Computed values

compound	case	method	remark	result
hydrogen-covered AlN(000-1)	neutral Ga atom on Al's site, H on three top atoms in four, 1.00 nm² cell	r²SCAN+rVV10	this method missed its lab check	6th-to-2nd-layer segregation energy, negative when segregation is favoured -0.06 eV; segregation energy from the sixth to the fourth atomic layer, negative if favourable -0.01 eV
hydrogen-covered AlN(000-1)	neutral Y atom on Al's site, H on three top atoms in four, 1.00 nm² cell	RPBE//r²SCAN+rVV10	r2SCAN+rVV10 missed its lab check	segregation energy from the sixth atomic layer to the second atomic layer (negative if favourable) -0.31 eV